{"compound": "orthorhombic Zr6Cr3CuIr2", "space_group": "Cmmm, orthorhombic", "method": "TM", "average DOS within approximately ±0.4 eV of the Fermi level [states/eV per atom]": 0.787, "spin polarisation in the vicinity of the Fermi level [%]": -43.61, "largest local spin magnetic moment μ_spin [μB]": 1.734}